We ran HSE06 on LaAu3F12 in R-3c and found that its high-frequency dielectric constant ε∞ is 2.47, its optical index n is 1.57, its birefringence magnitude is 0.120, its normal-incidence reflectivity from ε∞ is 0.049 and its αe is 20.9 Å³ per formula unit.

We ran r2SCAN on Al2HfO8Sr3 in P-3m1 (remark: has imaginary modes) and found that its high-frequency dielectric constant ε∞ is 3.43, its optical index n is 1.85, its birefringence magnitude is 0.033, its normal-incidence reflectivity from ε∞ is 0.089, its αe is 20.7 Å³ per formula unit and its maximum polar-mode LO frequency ωLO is 993 cm^-1.

When BaMn2O14Si4Sr2 in C2 is calculated with r²SCAN+U and HSE06, the high-frequency dielectric constant ε∞ is 3.17, the ionic dielectric constant is 5.80, the optical index n is 1.78, the birefringence magnitude is 0.091, the normal-incidence reflectivity from ε∞ is 0.079 and the αe is 29.5 Å³ per formula unit. In the lab, it shows a refractive index of 1.792 (taikanite, at 589 nm, middle principal value).

We ran HSE06 on CaMg3O4 in Pmmm and found that its high-frequency dielectric constant ε∞ is 3.16, its optical index n is 1.78, its birefringence magnitude is 0.016, its normal-incidence reflectivity from ε∞ is 0.078 and its αe is 8.41 Å³ per formula unit.

We ran r²SCAN+U and HSE06 on CrIrO6Sr in P312 and found that its high-frequency dielectric constant ε∞ is 6.26, its ionic dielectric constant is 6.78, its optical index n is 2.50, its birefringence magnitude is 0.869, its normal-incidence reflectivity from ε∞ is 0.184 and its αe is 18.4 Å³ per formula unit.

When F5OV2 in P1 is calculated with HSE06, the high-frequency dielectric constant ε∞ is 3.05, the optical index n is 1.75, the birefringence magnitude is 0.363, the normal-incidence reflectivity from ε∞ is 0.074 and the αe is 9.71 Å³ per formula unit.

We ran r2SCAN on TiSn3O8 in Immm and found that its high-frequency dielectric constant ε∞ is 4.66, its ionic dielectric constant is 15.3, its optical index n is 2.16, its birefringence magnitude is 0.169, its normal-incidence reflectivity from ε∞ is 0.135 and its αe is 18.4 Å³ per formula unit.

We ran HSE06 on Cu4Se4Zr in I-42m and found that its high-frequency dielectric constant ε∞ is 7.37, its optical index n is 2.71, its birefringence magnitude is 0.006, its normal-incidence reflectivity from ε∞ is 0.213 and its αe is 30.4 Å³ per formula unit.

We ran HSE06 on AlMoO9P2 in P4/ncc and found that its high-frequency dielectric constant ε∞ is 2.81, its optical index n is 1.68, its birefringence magnitude is 0.055, its normal-incidence reflectivity from ε∞ is 0.064 and its αe is 15.2 Å³ per formula unit.

When N3Sc2Y in P-3m1 is calculated with HSE06, the high-frequency dielectric constant ε∞ is 8.40, the optical index n is 2.90, the birefringence magnitude is 0.014, the normal-incidence reflectivity from ε∞ is 0.237 and the αe is 12.7 Å³ per formula unit.

We ran r2SCAN on indium vanadate (InVO4) in Cmcm and found that its high-frequency dielectric constant ε∞ is 3.86, its ionic dielectric constant is 5.03, its optical index n is 1.97, its birefringence magnitude is 0.074, its normal-incidence reflectivity from ε∞ is 0.106 and its αe is 9.48 Å³ per formula unit.

We ran r2SCAN on beta-sodium bisulfate and found that its high-frequency dielectric constant ε∞ is 2.18, its ionic dielectric constant is 2.54, its optical index n is 1.48, its birefringence magnitude is 0.032, its normal-incidence reflectivity from ε∞ is 0.037 and its αe is 5.55 Å³ per formula unit. Experiment gives NaHSO4 (triclinic, P-1) a refractive index of 1.459 (at 589 nm, single value).